compound & functional & electron barrier height [eV] & depth of E$_F$ in the slab's own bands [eV] & log10 of ρ$_c$ for the p-type contact [Ω cm²] \\
\hline
type-B NiSi$_2$ on silicon doped at 3 × 10²⁰ cm⁻³ with phosphorus occupying 1/3 of the sites in plane 0 & r2SCAN & 0.378 & 0.00 & -8.72 \\